First-principles data

Q: What does transition-state theory on HSE06-D3(BJ)//r2SCAN+rVV10 give for the reaction O-AlCl2* + H2O2 → O-AlCl(OOH)* + HCl (co-reactant's ligand exchange; following O-H* + AlCl3 → O-AlCl2* + HCl; the grafted Al is bonded to one O and one OH of the surface) on α-cristobalite SiO₂(101) with a single-silanol density of 4.9 nm⁻² (1.63 nm² supercell) (remark: r2SCAN+rVV10 missed its lab check on barriers; a higher saddle may lie on the way)?
A: The log10(r/s⁻¹) per free site from the gas at 1 Torr and 200 °C is -3.3, the log10(r/s⁻¹) per free site from the gas at 1 Torr and 300 °C is -2.5, the log10(r/s⁻¹) per free site from the gas at 1 Torr and 400 °C is -1.9, the log10 surface reaction rate constant (s⁻¹, from the adsorbed state, 100 °C) is -4.7, the log10 surface reaction rate constant (s⁻¹, from the adsorbed state, 200 °C) is -1.1 and the log10 surface reaction rate constant (s⁻¹, from the adsorbed state, 300 °C) is 1.3.